Computed values

Na<sub>2</sub>O<sub>2</sub>·2H<sub>2</sub>O (C2/m, #12) / r²SCAN+rVV10 / calculated band gap 3.91 eV
BePO<sub>3</sub>F (C2/m, #12) / HSE06 hybrid DFT / calculated band gap 8.35 eV
CsBaF<sub>3</sub> (R3c, #161) / HSE06 hybrid DFT / calculated band gap 7.71 eV
TlLaOSe (P-3m1) / r2SCAN meta-GGA / calculated band gap 1.95 eV